First-principles data

At the HSE06 level, Ti on Mo's site beside a vacancy of Te in free-standing monolayer 2H-MoTe2 (remark: not checked against measurements) shows a complex binding energy (neutral pair from neutral constituents, energy cost of separating the pair) of 0.54 eV.
According to rev-vdW-DF2, interstitially dissolved subsurface O in TiN(100) (O coverage of 1.4 atoms/nm², most favorable site 2.15 to 4.3 Å beneath the surface) (remark: this method missed its lab check on pure metals) has an absorption energy (μ_O = E(H2O) − E(H2), gas-phase references, exothermic negative) of 4.08 eV and a relative energy (on-surface oxygen taken as zero) of 4.60 eV.
According to r²SCAN molecular dynamics, the recoil ejection of InBr from the surface of rearranged form of amorphous InGaZnO4 with OH, then modified (OH replaced by Br: 6.9 per nm²) (kick along the outward normal to the group InBr as a whole, which has 3 In-O and 2 In-Br bonds to the surface and whose In lies 1.83 Å below the highest atom, 1.16 nm² cell at 0 K, one trajectory after a recoil of 8.896 eV, the departing fragment being the kicked atoms with any ligands that hung on them, less any that have broken away) (remark: a learned potential made the glass) has a backward pull on the departing fragment at 197.04 fs of 0.48 eV/Å, a backward pull on the departing fragment at 248.04 fs of 0.49 eV/Å, a backward pull on the departing fragment at 305.03 fs of 0.58 eV/Å, a backward pull on the departing fragment at 374.03 fs of -0.61 eV/Å and a backward pull on the departing fragment at 437.03 fs of 0.54 eV/Å.
At the HISS level, O_i near the HfO2/GaN(0001) interface (5.4 Å into the GaN from interface 2, the N face, (000-1), of GaN against HfO2, bonded to 4 Ga at charge +2, bonded to 2 Ga + 1 N at charge 0) (remark: one site in one model; shallow levels aren't counted; includes a wider rearrangement of the stack; the defect moves or rebonds away from this site) shows a most stable defect charge state with the Fermi energy at the valence-band maximum of GaN of 2 e and a favored charge state under n-type-limit conditions, EF = EC of GaN of 0.00 e.
According to r2SCAN, Ir_Ca in calcium fluoride (CaF2) [Fm-3m, #225] (remark: this charge state isn't settled) has a minimum Ir–F interatomic distance in charge state -1 of 2.05 angstrom, an off-center distance of the Ir dopant, charge state -1 of 1.31 angstrom, a minimum Ir–F interatomic distance in charge state -3 of 2.07 angstrom, an off-center distance of the Ir dopant, charge state -3 of 1.31 angstrom, a minimum Ir–F interatomic distance in charge state -4 of 2.52 angstrom and an off-center distance of the Ir dopant, charge state -4 of 1.16 angstrom.
At the rev-vdW-DF2 level, atomic H adsorbed on Ru/Si-terminated CsCl-type RuSi(110) precovered with 6.2 CO per nm² (cell cross-section 0.97 nm^2) (remark: this method missed its lab check on clean surfaces) shows a H2(g)-referenced formation energy of -0.20 eV and a change in E_ads with respect to the pristine surface (positive = less strongly bound) of 0.03 eV.
At the ωB97M-V/SMD//B3LYP-D4 level, the aqueous cleavage of the Ge-Si bond of GeH2(OH)-SiH3 (a cluster model of SiGe) by F⁻ with NH4⁺ (3 further explicit waters, etchant at 1 mol/L, its parts already together, associative path) (remark: this method missed its lab check; ωB97M-V's barriers for Ge and SiGe are far above those from measured etch rates) shows a Gibbs energy of activation at 25 °C taken as the largest increase from the reactants or any preceding minimum of 135.0 kJ mol⁻¹ and a common logarithm of the transition-state theory (TST) rate per bond per second with 1 molar pre-associated etchant at 25 °C of -10.9.
According to TASK on r²SCAN geometries, AlSb (F-43m) with Ge on 1.56% of the Sb sites (2.7×10²⁰ cm⁻³) (periodic array of neutral dopants, at the undoped r2SCAN+rVV10 lattice, no spin-orbit coupling) (remark: the same calculation in HSE06 missed its lab check) has a calculated change in Eg with doping (host-like valence edge to host-like conduction edge) of -0.028 eV.